Calculated properties

tetragonal PbSe [I4/m, #87]
functional: PBE
total magnetic moment per atom: 0.00 μB per atom

MgMn4Te5 [I-4]
functional: a study of an altermagnet's splitting in HSE06 (with r2SCAN+rVV10's k-mesh correction)
HSE06-calculated average altermagnetic (AM) splitting of opposite-spin bands: 0.039 eV

hexagonal YFe₃Co₂ [P6/mmm, #191]
functional: PBE
total magnetic moment per atom: 1.67 μB per atom

orthorhombic CuGaTe₂ [Pna2₁, #33]
functional: r2SCAN+rVV10
density: 6.00 g/cm^3
formation energy with respect to competing phases: 10 meV atom⁻¹
cohesive energy per atom: 3.35 eV per atom
expt.: CuGaTe2 (I-42d): cohesive energy = 3.239 eV per atom (heat of atomization); CuGaTe2 (chalcopyrite, I-42d): density = 5.99 g/cm³

monoclinic ThZr₂O₆ [C2/c, #15]
functional: r2SCAN
density: 7.42 g/cm^3
formation energy with respect to competing phases: 61 meV atom⁻¹
cohesive energy per atom: 7.65 eV per atom

tetragonal LuIrBe [P4/nmm, #129]
functional: r2SCAN
total magnetic moment per atom: 0.00 μB per atom

Ca3PdBr4 [P-3m1], start: r²SCAN
functional: GW (G0W0@r2SCAN)
calculated band gap E_g: 1.79 eV

Tl2Al4Te9 [P4/m]
functional: HSE06
calculated smallest direct band-gap energy E_g,dir: 1.76 eV

Cs2Ni3Se4 [Fmmm]
functional: DD-r2SCANH with spin-orbit coupling
calculated band gap E_g: 2.00 eV

tetragonal LiGaO₂ [I4₁/amd, #141]
functional: PBE
G: 83 GPa
elastic modulus: 203 GPa

hexagonal Sr₄Pt₃Si₅ [P6̄m2, #187]
functional: r2SCAN
mean atomic volume: 23.2 Å³/atom

rhombohedral RaPtI₆ [R3̄, #148]
functional: r2SCAN+rVV10
density: 5.97 g/cm^3
formation energy with respect to competing phases: 100 meV atom⁻¹
cohesive energy per atom: 2.84 eV per atom

orthorhombic RhIr₂Te₃Cl₃ [Cmc2₁, #36]
functional: r2SCAN+D4
formation energy: -0.54 eV per atom

rhombohedral NaMg₄As₃ [R3̄m, #166]
functional: r2SCAN+rVV10
formation energy: -0.76 eV per atom

orthorhombic HgCdAsBr [Pmma, #51]
functional: r2SCAN+D4
mean atomic volume: 30.9 Å³/atom

CeFe2CP [Cmcm]
functional: r2SCAN
highest magnetic moment on any atom: 2.21 Bohr magnetons
magnetization: 0.00 T
magnitude of the spin polarisation P at the Fermi energy: 0.0 %
ferromagnetic stabilization energy relative to the lowest competing magnetic order: -109 meV per magnetic atom